First-principles data

Q: What does GAM give for Pt3Al (P4/mbm)?
A: The density of states N(E) averaged over approximately EF ± 0.4 eV is 0.583 states/eV per atom.

Q: What does PET-MAD-S 1.6 (machine-learned potential) give for Ir6Cu6Al11Ga (Cm) (two widely spaced dopants) (remark: doubtful: the cells may differ in a second way, such as a distortion that only some of them made, so their differences needn't come from the stated change)?
A: The E_int of the pair (< 0 for attraction) is 0.005 eV.

Task: estimate the BEEF-vdW result for neutral v_{Sc} in Sc2TaRh9 (P4/mmm) (48-atom simulation cell, with respect to the elemental phases) (remark: doubtful: it includes the strain energy of another functional's geometry).
Answer: defect formation energy 4.09 eV

Task: estimate the GGA-PBEsol result for Ba4CuAu2Zn (Cm).
Answer: enthalpy of formation -0.37 eV atom⁻¹